DFT results

We ran DFT (r2SCAN) on In3AlNAs3 (R3m) and found that its formation energy per atom is -0.13 eV/atom.
When Pb4HgSe2Te3 (I4mm) is calculated with hybrid DFT (HSE06), the calculated E_gap is 0.00 eV.
When Zr5Ni2Au (P-4m2) is calculated with DFT (r2SCAN), the calculated E_gap is 0.00 eV.
We ran DFT (LDA) on PdAl2 (Fm-3m) and found that its formation energy per atom is -0.65 eV/atom.
When Pb3STeSe (C2/m) (ε_biax = +2.4% in the (100) plane, all other strains zero) is calculated with DFT (r2SCAN), the energy relative to the unstrained structure is 10.46 meV/atom and the average in-plane normal stress (+ tensile, − compressive) is 2.087 GPa.
We ran hybrid DFT (HSE06) on Cs3TaSe4 (I-42m) and found that its calculated minimum direct band gap is 3.143 eV and its direction-averaged hole mass mh (harmonic mean) is 2.213 m0.
When TiHf2S6 (P-31m) is calculated with DFT (LDA), the calculated E_gap is 0.44 eV.
When Fe2YO (Imma) (-1% [010] uniaxial strain) is calculated with DFT (r2SCAN), the magnetization M is 0.04 μB per atom.
When MnNi5 (P-62m) is calculated with HSE12s, the magnetization M is 1.62 μB per atom.
When Cu3Sn (P63/mmc) (+2.4% biaxial strain parallel to (11-20)) is calculated with DFT (r2SCAN), the 193 nm refractive index is 1.199 and the k (193 nm) is 2.066.
When K2TaAlO6 (P4/mmm) (ordering with P4/mmm symmetry, 33% of pairs unlike) is calculated with DFT (PBEsol) (remark: doubtful), the density of states N(E) averaged over approximately EF ± 0.4 eV is 0.626 states/eV per atom.
When Cs2FeSe2 (Ibam) is calculated with DFT (PBEsol), the bulk modulus B0 is 19 GPa.